Simulation summary

| Formula | Symmetry | Functional | Remark | Enthalpy of mixing ΔH_mix from the Cmcm end members CsYCdSe₃ and CsYCdTe₃ [meV per atom] |
|---|---|---|---|---|
| CdYCsTe₂Se | Cmcm | rSCAN | doubtful: it includes the strain energy of another functional's geometry | 2.455 |